DFT results

LDA predicts that SnTiI₈ [P2] has a mean atomic volume of 35.8 Å³/atom.

GFN1-xTB (tight binding) gives ordered Sn₀.₁₂₅Si₀.₈₇₅ [P-43m] (+1% equibiaxial strain in (001)) a mean atomic volume of 23.2 Å³/atom.

PET-MAD-S 1.6 (machine-learned potential) gives Ga3AlSb4 [P-4m2] a mean atomic volume of 29.1 Å³/atom.

MACE-MPA-0 (machine-learned potential) predicts that InSc₂BN₄ [I-4m2] has a mean atomic volume of 11.2 Å³/atom.